## rhombohedral In₂TeSe [R3m]
PBE+D3(BJ) results
volume per atom: 31.9 Å³/atom

## Zr2TaCo2Si3 [Cmc21]
PW91 results
theoretical E_gap: 0.00 eV

## rhombohedral GaAlY₂O₆ [R3]
MACE-MPA-0 (machine-learned potential) results
remark: without LO-TO splitting
highest phonon wavenumber at q = 0 (without LO–TO splitting): 704 cm^-1

## cubic BiAlO₃, at 5 GPa
PBEsol+D3 results
electron band mass: 0.18 m0

## trigonal Zn₂MgO₃ [P3m1], +0.75% equibiaxial strain in (10-10)
PET-OMat-S (machine-learned potential) results
volume per atom: 12.4 Å³/atom

## rhombohedral InScN₂ [R-3m]
mBJ results
theoretical minimum direct energy gap: 3.646 eV

## orthorhombic CuSeO₄ [Cmcm], [100] axis strained uniaxially by +0.75%
PBEsol results
maximum local spin moment: 0.632 μB
total energy per atom referenced to zero strain: 0.230 meV atom⁻¹
applied uniaxial stress (σ > 0 for tension): 0.946 GPa
measured: unstrained CuSeO4 (Pnma): ordered moment = 0.9 μB (for Cu, 7.2 K)

## rhombohedral TaZrC₂ [R-3m]
PBEsol results
theoretical E_gap: 0.00 eV